First-principles data

With r2SCAN+rVV10, we obtain for layered hexagonal (held flat) Al0.67Sc0.33N with Ca on 2.08% of the cation sites and O on 2.08% of the anion sites (stress-free, one quasi-random Al31Sc16CaN47O cell) (remark: not checked against measurements) a lattice constant a of 3.441 Å and a lattice constant c of 4.298 Å.